Task: estimate the SevenNet-l3i5 (machine-learned potential) result for W$_3$Rh$_2$Pt (P3m1).
Answer: enthalpy of formation -0.11 eV/atom

Q: What does PET-OMat-S (machine-learned potential) give for Ti2ZnAl3 (R-3m)?
A: The enthalpy of formation is -0.34 eV/atom.

Q: What does r²SCAN give for Pb$_3$SSe$_2$ (P$\bar{3}$m1)?
A: The enthalpy of formation is -0.68 eV/atom.

Q: What does PET-OMat-S (machine-learned potential) give for MgInZr$_8$Cu$_2$ (I4/mmm)?
A: The enthalpy of formation is -0.14 eV/atom.